LDA (VWN) run on Mn₂Co₃Au₃ [P4̄m2] finished: density of states N(E) averaged over approximately E_F ± 0.2 eV = 0.877 states/eV per atom, degree of spin polarisation around E_F = -43.38 %, largest local magnetic moment (spin contribution) = 3.576 μ_B
PBEsol run on TaMoN2 [P-3m1] finished: cell parameter a = 2.864 Å, lattice parameter c = 5.731 Å, density = 12.44 g/cm^3, average distance from each atom to its closest neighbor = 2.183 Å, shortest center-to-vertex distance in the Ta coordination polyhedron = 2.197 Å, maximum distance from Ta to its first-shell neighbors = 2.197 Å
LDA run on AgBiCl₄, free-standing 2D crystal, +4% uniaxial strain along a shortest lattice vector finished: calculated lowest direct bandgap = 1.349 eV
PBEsol run on Ga₃AlAs₄ [Cm], +1% biaxial strain in the (001) plane finished: cell parameter a = 13.41 Å, unit-cell edge length b = 4.047 Å, lattice parameter c = 6.893 Å, density = 4.837 g/cm^3, average distance from each atom to its closest neighbor = 2.457 Å, shortest center-to-vertex distance in the Ga coordination polyhedron = 2.455 Å
MACE-MPA-0 (machine-learned potential) run on GaAlO₃ [Pmn2₁], +0.5% biaxial strain in the (001) plane finished: cell volume per atom = 15.0 Å³/atom
PET-OMAD-S (machine-learned potential) run on BeHg₂Cd₂Te₅ [R3m] (remark: without LO-TO splitting) finished: highest phonon wavenumber at q = 0 (without LO–TO splitting) = 461 cm-1
vdW-DF2 run on Mg3Zn2O5 [R-3m], +2.25% shear strain between [1-100] and [11-20] finished: E_strain = 1.444 meV per atom, tangential stress = 2.127 GPa
r2SCAN run on KCdMn₂F₇ [Imma] finished: magnetic moment = 0.00 μB/atom
PBEsol run on MnP-type iron monophosphide, +4.5% biaxial strain in the (001) plane, other dimensions held finished: average distance from each atom to its closest neighbor = 2.246 Å, shortest center-to-vertex distance in the P coordination polyhedron = 2.246 Å, maximum distance from P to its first-shell neighbors = 2.711 Å
optB88-vdW run on AsSbSeTe₂ [R3m] finished: formation energy from the elements = -0.14 eV per atom
LDA run on HgPbSTe [R3m] finished: bulk modulus B_0 = 66 GPa
PET-OMat-S (machine-learned potential) run on PbTiO3 [P63/mmc] (remark: without LO-TO splitting) finished: highest phonon wavenumber at q = 0 (without LO–TO splitting) = 804 cm-1 [experimental value: PbTiO3 (tetragonal, P4mm): highest zone-centre phonon = 794 cm⁻¹ (single crystal, A1(LO3) mode, Raman)]
PBE run on molybdenum(IV) sulfide, free-standing 2D crystal, +0.8% uniaxial strain in its plane, at right angles to a shortest lattice vector finished: lowest zone-centre optic mode frequency (negative when imaginary) = 274.5 cm-1
TPSS run on tetragonal calcium disilicide (remark: doubtful: it includes the strain energy of another functional's geometry) finished: ΔE relative to R3̄m = 30.95 meV per atom
SevenNet-0 (machine-learned potential) run on SnC2O6 [C2] finished: formation energy from the elements = -1.11 eV per atom
r2SCAN run on cubic Laves phase yttrium dialuminide, +1% biaxial strain in the (001) plane, other dimensions held finished: density of states N(E) averaged over approximately E_F ± 0.2 eV = 0.529 states/eV per atom
PBEsol run on Ba₂ZrTiO₆ [P4mm] finished: density = 6.165 g/cm^3, average distance from each atom to its closest neighbor = 2.138 Å, cell parameter a = 5.741 Å, lattice parameter c = 4.166 Å, shortest Ti–X distance (X any atom) = 1.816 Å
PET-OMat-S (machine-learned potential) run on Hf₂WMo₂C₅ [R3̄m] finished: c44 = 199.3 GPa
PBEsol run on Cu₂InAlO₄ [P6̄m2], +2% uniaxial strain along [0001] finished: mean ε_trans = -0.729 %
PBE run on HfIr₂NiSi₄ [Pm], +1.6% biaxial strain in the (010) plane finished: cell volume per atom = 15.0 Å³/atom
Stillinger-Weber (force field) run on Hg₃Zn₃SeTe₅ [P3m1] finished: cell volume per atom = 29.8 Å³/atom
PBEsol run on molybdenum phosphide [P6₃/mmc], started as wurtzite finished: density of states N(E) averaged over approximately E_F ± 0.2 eV = 0.975 states/eV per atom, mean Fermi speed = 3.835 10⁵ m/s, energy per atom referenced to the WC-type structure = 675.2 meV per atom
PBEsol run on Fe3NiSi [P213], +2.4% biaxial strain in the (001) plane finished: magnetic moment = 1.34 μB/atom
HSE06@PBE run on InGa3Al2N6 [P3m1] finished: calculated lowest direct bandgap = 2.187 eV
GLLB-SC run on GaSbSeTe2, sheet finished: calculated band gap E_g = 0.40 eV
PBE+U run on Eu₂Cu₅Si₈ [P3̄m1] finished: magnetic moment = 0.95 μB/atom
SevenNet-l3i5 (machine-learned potential) run on Pt₄GeSi₃ [Pmn2₁] finished: cell volume per atom = 15.8 Å³/atom
LDA run on SiIn [F-43m] (remark: doubtful) finished: density = 4.516 g/cm^3
PBE+D3 run on Ag₃Sn [P6̄m2], at 5 GPa finished: density of states N(E) averaged over approximately E_F ± 0.2 eV = 0.260 states/eV per atom, mean Fermi speed = 12.81 10⁵ m/s
PBE run on magnesium arsenide [Pn3̄m] finished: lowest zone-centre optic mode frequency (negative when imaginary) = -45.47 cm-1, optical birefringence (extraordinary minus ordinary) = 0.000
revTPSS run on Ti₂Nb₂CN₃ [Pmmm], +2% biaxial strain in the (100) plane (remark: doubtful: the k-mesh, or the interpolation on it, may be too coarse) finished: density of states N(E) averaged over approximately E_F ± 0.2 eV = 0.397 states/eV per atom
PBEsol run on Co₃Ni₂Si₁₀ [C2/m] finished: formation energy from the elements = -0.57 eV per atom